{"compound": "V2CoNiIr2Al2", "space_group": "P-4m2", "method": "DFT (r2SCAN)", "ρ × λ (worst axis) [×10⁻¹⁶ Ω m²]": 22.8, "spin polarization of the current [%]": 32}
{"compound": "PdTiTe2", "space_group": "P21/c", "method": "r²SCAN+rVV10", "ρ × λ (worst axis) [×10⁻¹⁶ Ω m²]": 757}
{"compound": "ThTc4Ge2", "space_group": "Cmmm", "method": "DFT (r2SCAN)", "ρ × λ (worst axis) [×10⁻¹⁶ Ω m²]": 44.2}
{"compound": "LaY5In3", "space_group": "P63/mcm", "method": "DFT (r2SCAN)", "ρ × λ (worst axis) [×10⁻¹⁶ Ω m²]": 46.1, "spin polarization of the current [%]": 6}